Compound & Case & Method & Remark & Result \\
\hline
free pair of neutral nitrogen and calcium atoms & lowest-energy spin-unrestricted solution found & scalar-relativistic Hartree-Fock & unlike r2SCAN's & number of excess majority-spin electrons at a distance of 0.15 Å 1; number of excess majority-spin electrons at a distance of 0.2 Å 1; number of excess majority-spin electrons at a distance of 0.25 Å 1 \\
free pair of neutral tin and rhenium atoms & lowest-energy spin-unrestricted solution found & scalar-relativistic r2SCAN & - & number of excess majority-spin electrons at a distance of 0.4 Å 3; number of excess majority-spin electrons at a distance of 0.5 Å 3; number of excess majority-spin electrons at a distance of 0.6 Å 1; number of excess majority-spin electrons at a distance of 0.7 Å 1; number of excess majority-spin electrons at a distance of 0.8 Å 1; number of excess majority-spin electrons at a distance of 0.9 Å 1 \\
free pair of neutral niobium and gold atoms & lowest-energy spin-unrestricted solution found & scalar-relativistic r2SCAN & - & number of excess majority-spin electrons at a distance of 0.8 Å 4; number of excess majority-spin electrons at a distance of 0.9 Å 4; number of excess majority-spin electrons at a distance of 1 Å 4; number of excess majority-spin electrons at a distance of 1.1 Å 4; number of excess majority-spin electrons at a distance of 1.2 Å 4; number of excess majority-spin electrons at a distance of 1.3 Å 4 \\
an isolated pair of neutral Ca and Ni atoms & lowest electronic state found, spin-unrestricted & scalar-relativistic r2SCAN & - & number of excess majority-spin electrons at a distance of 1.1 Å 0.00; number of excess majority-spin electrons at a distance of 1.2 Å 0.00; number of excess majority-spin electrons at a distance of 1.3 Å 0.00; number of excess majority-spin electrons at a distance of 1.4 Å 0.00; number of excess majority-spin electrons at a distance of 1.5 Å 0.00; number of excess majority-spin electrons at a distance of 1.6 Å 0.00 \\
free pair of neutral carbon and chromium atoms & lowest-energy spin-unrestricted solution found & scalar-relativistic ωB97M-V & unlike r2SCAN's & number of excess majority-spin electrons at a distance of 0.5 Å 0.00 \\
an isolated pair of neutral Mo and I atoms & lowest electronic state found, spin-unrestricted & scalar-relativistic LDA & unlike r2SCAN's & number of excess majority-spin electrons at a distance of 1.2 Å 1; number of excess majority-spin electrons at a distance of 1.6 Å 3; number of excess majority-spin electrons at a distance of 1.8 Å 3 \\
free pair of neutral helium and technetium atoms & lowest-energy spin-unrestricted solution found & scalar-relativistic r2SCAN & - & number of excess majority-spin electrons at a distance of 1.3 Å 3; number of excess majority-spin electrons at a distance of 1.4 Å 3; number of excess majority-spin electrons at a distance of 1.5 Å 3; number of excess majority-spin electrons at a distance of 1.6 Å 5; number of excess majority-spin electrons at a distance of 1.8 Å 5; number of excess majority-spin electrons at a distance of 2 Å 5 \\
free pair of neutral strontium and yttrium atoms & lowest-energy spin-unrestricted solution found & scalar-relativistic CCSD(T) & less sure, as one determinant describes the pair poorly; unlike r2SCAN's & number of excess majority-spin electrons at a distance of 2.8 Å 3 \\
free pair of neutral neon and tin atoms & lowest-energy spin-unrestricted solution found & scalar-relativistic r2SCAN & - & number of excess majority-spin electrons at a distance of 1.8 Å 2; number of excess majority-spin electrons at a distance of 2 Å 2; number of excess majority-spin electrons at a distance of 2.2 Å 2; number of excess majority-spin electrons at a distance of 2.4 Å 2; number of excess majority-spin electrons at a distance of 2.6 Å 2; number of excess majority-spin electrons at a distance of 2.8 Å 2 \\
free pair of neutral chlorine and tantalum atoms & lowest-energy spin-unrestricted solution found & scalar-relativistic ωB97M-V & unlike r2SCAN's & number of excess majority-spin electrons at a distance of 0.7 Å 0.00; number of excess majority-spin electrons at a distance of 1.2 Å 2; number of excess majority-spin electrons at a distance of 1.3 Å 2; number of excess majority-spin electrons at a distance of 1.4 Å 2; number of excess majority-spin electrons at a distance of 1.5 Å 2; number of excess majority-spin electrons at a distance of 1.6 Å 2 \\
an isolated pair of neutral Na and Ag atoms & lowest electronic state found, spin-unrestricted & scalar-relativistic r2SCAN & - & number of excess majority-spin electrons at a distance of 0.2 Å 2; number of excess majority-spin electrons at a distance of 0.25 Å 2; number of excess majority-spin electrons at a distance of 0.3 Å 2; number of excess majority-spin electrons at a distance of 0.35 Å 2; number of excess majority-spin electrons at a distance of 0.4 Å 2; number of excess majority-spin electrons at a distance of 0.45 Å 2 \\
an isolated pair of neutral Mo and Ta atoms & lowest electronic state found, spin-unrestricted & scalar-relativistic r2SCAN & spin-contaminated, so the true ground state's may differ & number of excess majority-spin electrons at a distance of 2 Å 1 \\
an isolated pair of neutral Cs and Pb atoms & lowest electronic state found, spin-unrestricted & scalar-relativistic r2SCAN & - & number of excess majority-spin electrons at a distance of 0.4 Å 1; number of excess majority-spin electrons at a distance of 0.45 Å 1; number of excess majority-spin electrons at a distance of 0.5 Å 1; number of excess majority-spin electrons at a distance of 0.6 Å 1; number of excess majority-spin electrons at a distance of 0.7 Å 3; number of excess majority-spin electrons at a distance of 0.8 Å 5 \\
free pair of neutral cobalt and cesium atoms & lowest-energy spin-unrestricted solution found & scalar-relativistic ωB97M-V & unlike r2SCAN's & number of excess majority-spin electrons at a distance of 0.4 Å 2; number of excess majority-spin electrons at a distance of 0.5 Å 2; number of excess majority-spin electrons at a distance of 0.6 Å 0.00 \\
an isolated pair of neutral Ti and In atoms & lowest electronic state found, spin-unrestricted & scalar-relativistic r2SCAN & - & number of excess majority-spin electrons at a distance of 0.3 Å 1; number of excess majority-spin electrons at a distance of 0.35 Å 3; number of excess majority-spin electrons at a distance of 0.4 Å 3; number of excess majority-spin electrons at a distance of 0.45 Å 3; number of excess majority-spin electrons at a distance of 0.5 Å 3; number of excess majority-spin electrons at a distance of 0.6 Å 3 \\
an isolated pair of neutral Fe atoms & lowest electronic state found, spin-unrestricted & scalar-relativistic r2SCAN & spin-contaminated, so the true ground state's may differ & number of excess majority-spin electrons at a distance of 1.2 Å 0.00 \\
free pair of neutral neon and indium atoms & lowest-energy spin-unrestricted solution found & scalar-relativistic r2SCAN & - & number of excess majority-spin electrons at a distance of 0.2 Å 1; number of excess majority-spin electrons at a distance of 0.25 Å 1; number of excess majority-spin electrons at a distance of 0.3 Å 1; number of excess majority-spin electrons at a distance of 0.35 Å 1; number of excess majority-spin electrons at a distance of 0.4 Å 3; number of excess majority-spin electrons at a distance of 0.45 Å 3 \\
free pair of neutral fluorine and lanthanum atoms & lowest-energy spin-unrestricted solution found & scalar-relativistic ωB97M-V & unlike r2SCAN's & number of excess majority-spin electrons at a distance of 0.7 Å 0.00; number of excess majority-spin electrons at a distance of 1 Å 0.00; number of excess majority-spin electrons at a distance of 1.1 Å 0.00 \\
free He⁰ atom & unrestricted Kohn–Sham, lowest solution located & scalar-relativistic r2SCAN & - & net number of unpaired spins 0.00; highest occupied orbital energy -16.54 eV \\
free pair of neutral beryllium and copper atoms & lowest-energy spin-unrestricted solution found & scalar-relativistic LDA & unlike r2SCAN's & number of excess majority-spin electrons at a distance of 0.6 Å 1 \\
an isolated pair of neutral Rh and Pb atoms & lowest electronic state found, spin-unrestricted & scalar-relativistic r2SCAN & - & number of excess majority-spin electrons at a distance of 1.6 Å 1; number of excess majority-spin electrons at a distance of 1.8 Å 1; number of excess majority-spin electrons at a distance of 2 Å 1; number of excess majority-spin electrons at a distance of 2.2 Å 1; number of excess majority-spin electrons at a distance of 2.4 Å 1 \\
free pair of neutral scandium and gold atoms & lowest-energy spin-unrestricted solution found & scalar-relativistic LDA & unlike r2SCAN's & number of excess majority-spin electrons at a distance of 0.3 Å 2; number of excess majority-spin electrons at a distance of 1.8 Å 0.00; number of excess majority-spin electrons at a distance of 2 Å 0.00 \\
free pair of neutral chlorine and molybdenum atoms & lowest-energy spin-unrestricted solution found & scalar-relativistic r2SCAN & - & number of excess majority-spin electrons at a distance of 2 Å 5 \\
an isolated pair of neutral Cl and V atoms & lowest electronic state found, spin-unrestricted & scalar-relativistic Hartree-Fock & unlike r2SCAN's & number of excess majority-spin electrons at a distance of 1 Å 6; number of excess majority-spin electrons at a distance of 1.2 Å 2; number of excess majority-spin electrons at a distance of 1.3 Å 2; number of excess majority-spin electrons at a distance of 1.4 Å 2; number of excess majority-spin electrons at a distance of 1.5 Å 2 \\
free pair of neutral sodium and iridium atoms & lowest-energy spin-unrestricted solution found & scalar-relativistic r2SCAN & spin-contaminated, so the true ground state's may differ & number of excess majority-spin electrons at a distance of 0.7 Å 0.00; number of excess majority-spin electrons at a distance of 0.8 Å 0.00; number of excess majority-spin electrons at a distance of 0.9 Å 0.00 \\
free pair of neutral aluminum and iodine atoms & lowest-energy spin-unrestricted solution found & scalar-relativistic r2SCAN & - & number of excess majority-spin electrons at a distance of 0.6 Å 0.00; number of excess majority-spin electrons at a distance of 0.7 Å 0.00; number of excess majority-spin electrons at a distance of 0.8 Å 0.00; number of excess majority-spin electrons at a distance of 0.9 Å 0.00; number of excess majority-spin electrons at a distance of 1 Å 0.00; number of excess majority-spin electrons at a distance of 1.1 Å 0.00 \\
an isolated pair of neutral Te and Xe atoms & lowest electronic state found, spin-unrestricted & scalar-relativistic r2SCAN & - & number of excess majority-spin electrons at a distance of 3 Å 2; number of excess majority-spin electrons at a distance of 3.25 Å 2; number of excess majority-spin electrons at a distance of 3.5 Å 2; number of excess majority-spin electrons at a distance of 3.75 Å 2 \\
free pair of neutral neon and aluminum atoms & lowest-energy spin-unrestricted solution found & scalar-relativistic r2SCAN & - & number of excess majority-spin electrons at a distance of 0.1 Å 3; number of excess majority-spin electrons at a distance of 0.15 Å 1; number of excess majority-spin electrons at a distance of 0.2 Å 1; number of excess majority-spin electrons at a distance of 0.25 Å 1; number of excess majority-spin electrons at a distance of 0.3 Å 1; number of excess majority-spin electrons at a distance of 0.35 Å 1 \\
free pair of neutral iron and mercury atoms & lowest-energy spin-unrestricted solution found & scalar-relativistic r2SCAN & - & number of excess majority-spin electrons at a distance of 0.35 Å 0.00; number of excess majority-spin electrons at a distance of 0.4 Å 0.00; number of excess majority-spin electrons at a distance of 0.45 Å 0.00; number of excess majority-spin electrons at a distance of 0.6 Å 0.00; number of excess majority-spin electrons at a distance of 0.7 Å 0.00; number of excess majority-spin electrons at a distance of 0.8 Å 0.00 \\
free pair of neutral magnesium and silicon atoms & lowest-energy spin-unrestricted solution found & scalar-relativistic CCSD(T) & unlike r2SCAN's & number of excess majority-spin electrons at a distance of 0.15 Å 0.00 \\
free pair of neutral palladium and xenon atoms & lowest-energy spin-unrestricted solution found & scalar-relativistic r2SCAN & - & number of excess majority-spin electrons at a distance of 1 Å 0.00; number of excess majority-spin electrons at a distance of 1.1 Å 0.00; number of excess majority-spin electrons at a distance of 1.2 Å 0.00; number of excess majority-spin electrons at a distance of 1.3 Å 0.00; number of excess majority-spin electrons at a distance of 1.4 Å 0.00; number of excess majority-spin electrons at a distance of 1.5 Å 0.00 \\
free pair of neutral neon and strontium atoms & lowest-energy spin-unrestricted solution found & scalar-relativistic r2SCAN & - & number of excess majority-spin electrons at a distance of 1.1 Å 0.00; number of excess majority-spin electrons at a distance of 1.2 Å 0.00; number of excess majority-spin electrons at a distance of 1.3 Å 0.00; number of excess majority-spin electrons at a distance of 1.4 Å 0.00; number of excess majority-spin electrons at a distance of 1.5 Å 0.00; number of excess majority-spin electrons at a distance of 1.6 Å 0.00 \\